Computed values

Compound; Symmetry; System; Functional; Remark; Result
WNi3; No. 11; same cell size and shape as TaNi3; r²SCAN; -; density of states within about 0.4 eV of the Fermi level 0.688 states/eV per atom
Co8Rh3; No. 12; -; GGA-PBEsol; doubtful; density of states within about 0.4 eV of the Fermi level 1.448 states/eV per atom
VZnHgGa; No. 47; -; HISS; -; density of states within about 0.4 eV of the Fermi level 0.231 states/eV per atom
cementite-type Cr3C; -; -; optB88-vdW; -; density of states within about 0.4 eV of the Fermi level 0.854 states/eV per atom
Co3Pd8; No. 12; -; SOGGA; -; "density of states within about 0.4 eV of the Fermi level 1.245 states/eV per atom; spin polarisation near the Fermi level -53.61 %; largest spin moment on one atom 2.037 μB"
Sn3GePb10; R3m; -; MS2; -; density of states within about 0.4 eV of the Fermi level 0.260 states/eV per atom
TiPtTe4; No. 164; -; rev-vdW-DF2; -; density of states within about 0.4 eV of the Fermi level 0.581 states/eV per atom
Mn3Fe2IrSi6; No. 12; -; DFT-LDA; -; density of states within about 0.4 eV of the Fermi level 0.616 states/eV per atom
Rh4PtNi; No. 6; -; r²SCAN; -; "density of states within about 0.4 eV of the Fermi level 1.272 states/eV per atom; spin polarisation near the Fermi level -9.22 %; largest spin moment on one atom 1.087 μB"
BaEu2Cu6Al3; No. 12; -; PBEsol+SOC; -; "density of states within about 0.4 eV of the Fermi level 1.254 states/eV per atom; largest spin moment on one atom 6.505 μB; largest orbital moment on one atom, in size 0.428 μB"
TaMn2In; P4/mmm; spins ferromagnetic; r²SCAN; -; "density of states within about 0.4 eV of the Fermi level 0.455 states/eV per atom; spin polarisation near the Fermi level -19.97 %; largest spin moment on one atom 3.368 μB"
Ru3Pd3Al5Sn; No. 35; same cell size and shape as Ru3Pd3Al5Ga; GGA-PBEsol; -; density of states within about 0.4 eV of the Fermi level 0.247 states/eV per atom
Au5Al2; No. 15; same cell size and shape as Cd5Al2; r²SCAN; -; density of states within about 0.4 eV of the Fermi level 0.323 states/eV per atom
ZrNi2SiGe; No. 107; -; GGA-PBEsol; -; density of states within about 0.4 eV of the Fermi level 0.631 states/eV per atom
HfZr5N6; P-62m; on the lattice of HfZr5O6; TM; -; density of states within about 0.4 eV of the Fermi level 0.464 states/eV per atom
Ag6BiSbTe4Se4; No. 1; -; DFT-LDA; -; density of states within about 0.4 eV of the Fermi level 0.462 states/eV per atom
U2Fe3Sn; P63/mmc; -; GGA-PBEsol; doubtful; "density of states within about 0.4 eV of the Fermi level 1.756 states/eV per atom; spin polarisation near the Fermi level -23.14 %; largest spin moment on one atom 1.300 μB"
Ti3MnPt12; Im-3m; -; r²SCAN; -; "density of states within about 0.4 eV of the Fermi level 0.465 states/eV per atom; spin polarisation near the Fermi level 6.21 %; shear modulus (Hill average) 110.6 GPa; Young's modulus (Hill average) 289.2 GPa; elastic constant C11 354.6 GPa; elastic constant C12 197.8 GPa"
MnPd5As; P4/mmm; spins 120° spiral; rev-vdW-DF2; -; "density of states within about 0.4 eV of the Fermi level 0.439 states/eV per atom; largest spin moment on one atom 3.972 μB"
MgCdRh8Zn4Si2; No. 139; under +1.5% shear between [001] and [100]; GGA-PBEsol; -; "density of states within about 0.4 eV of the Fermi level 0.345 states/eV per atom; energy relative to the unstrained cell 1.014 meV/atom; shear stress 1.611 GPa"
WCo2Rh; No. 139; external pressure of 5 GPa; vdW-DF2; -; "density of states within about 0.4 eV of the Fermi level 1.407 states/eV per atom; largest spin moment on one atom 0.661 μB"
Hf2OsAl3; No. 194; -; LDA (VWN); -; density of states within about 0.4 eV of the Fermi level 0.660 states/eV per atom
Sn2Si4C3Ge3; No. 25; (010) biaxial strain, ε = +2%; GGA-PBEsol; -; "density of states within about 0.4 eV of the Fermi level 0.059 states/eV per atom; energy relative to the unstrained cell 7.726 meV/atom; mean in-plane stress, positive in tension 3.572 GPa"
Ga3Al3N5As; Pmm2; -; MGGAC; -; density of states within about 0.4 eV of the Fermi level 0.066 states/eV per atom
W2IrRh3Al2; No. 38; -; r²SCAN; -; "density of states within about 0.4 eV of the Fermi level 0.321 states/eV per atom; energy relative to the I4mm order 1.728 meV/atom"
MnIr4CuAl2; No. 123; -; GGA-PBEsol; -; "density of states within about 0.4 eV of the Fermi level 0.609 states/eV per atom; largest spin moment on one atom 2.997 μB"
Mo3VS8; No. 25; -; GFN1-xTB (tight binding); doubtful: it relaxed to a cell whose proportions differ from the given one's by over 8%; density of states within about 0.4 eV of the Fermi level 0.486 states/eV per atom
LiMnAsO; No. 51; -; GGA-PBEsol; -; "density of states within about 0.4 eV of the Fermi level 0.177 states/eV per atom; largest spin moment on one atom 2.628 μB"
W5SiN6; No. 156; -; rVV10; -; density of states within about 0.4 eV of the Fermi level 0.502 states/eV per atom
V2W4C3N3; No. 156; -; r2SCAN+rVV10; -; density of states within about 0.4 eV of the Fermi level 0.280 states/eV per atom
Nb2AlGa; No. 15; -; r²SCAN; -; "density of states within about 0.4 eV of the Fermi level 0.337 states/eV per atom; energy relative to the P2/c order 1.849 meV/atom"
Mn2Co21B6; No. 225; (001) biaxial strain, ε_∥ = +1.5%, ε_⊥ = 0; GGA-PBEsol; -; "density of states within about 0.4 eV of the Fermi level 1.234 states/eV per atom; spin polarisation near the Fermi level -25.72 %; largest spin moment on one atom 2.572 μB; energy relative to the unstrained cell 7.150 meV/atom; mean in-plane stress, positive in tension 7.720 GPa"